1. monoclinic HgK3F6 (P21/c, No. 14): r2SCAN formation energy -2.34 eV per atom
2. cubic V4InSe8 (F-43m, No. 216): r2SCAN nearest-neighbour bond length d(V–Se) 2.47 Å, nearest-neighbour bond length d(In–Se) 2.56 Å
3. orthorhombic Nd2O5C (Cmcm, No. 63): HSE06 (remark: 4f levels left out) calculated minimum direct band gap 5.54 eV
4. hexagonal SnNi2Sb (P-6m2, No. 187): r2SCAN PDOS(EF) of nickel 3d orbitals per eV per atom of Ni 0.55, PDOS(EF) of tin 5s orbitals per eV per atom of Sn 0.053, PDOS(EF) of tin 5p orbitals per eV per atom of Sn 0.27, PDOS(EF) of antimony 5s orbitals per eV per atom of Sb 0.039, PDOS(EF) of antimony 5p orbitals per eV per atom of Sb 0.39
5. orthorhombic FeCa2O4 (Pbam, No. 55): r²SCAN+U volume 11.9 A^3/atom
6. monoclinic Sc6CSe3S2 (C2/m, No. 12): r2SCAN ε″ (interband, 3 eV) 4.8, ε″ (interband, 5 eV) 9.4
7. tetragonal NbSrO3 (I4/mcm, No. 140): r2SCAN average Bader volume per Sr atom 16.4 Å³, average Bader volume per Nb atom 9.8 Å³, average Bader volume per O atom 13.1 Å³
8. monoclinic Fe2Sr2Ge2N (C2/m, No. 12): r2SCAN formation energy -0.54 eV per atom